Computed values

Compound	Case	Theory	Remark	Result
α-cristobalite SiO2(101) surface with 4.9 single silanol groups per nm²	band of the C-H stretch of CH bonded to two C and Ru (4 modes per cell) at the reacting site after the step O-H* + Ru(EtCp)(dmpd) → O-Ru(EtCp)* + Hdmpd (dmpd = 2,4-dimethylpentadienyl), 1.6 nm² cell	GGA-PBEsol	not checked against measurements; the product may have lower forms	I_IR per cell (E ⊥ surface) 2.2 km/mol
H-terminated Si(100)-(2×1) (one H per dimer atom)	band of the rock of CH3 bonded to Si (mixed with the antisymmetric Si-C stretch of CH3 bonded to Si; the 3rd highest in wavenumber of 3 such; 3 modes per cell) at the reacting site after the step Si-H* + SiMe3(NMe2) → Si-SiMe3* + HNMe2, 1.2 nm² cell	GGA-PBEsol	not checked against measurements; the product may have lower forms; rough, from few k-points	IR band intensity per simulation cell (sum over both field directions parallel to the surface) 13 km/mol
β-Si3N4(0001) covered with NH2 (6.0 nm⁻²) and NH (6.0 nm⁻²)	band of the symmetric N-H stretch of weakly hydrogen-bonded NH2 bonded to Si (4 modes per cell) at the reacting site before the step N-H* + Hf(MeCp)2Me(OMe) → N-Hf(MeCp)2(OMe)* + CH4, 1.5 nm² cell	r2SCAN+rVV10	not checked against measurements	I_IR per cell (E ⊥ surface) 0.0 km/mol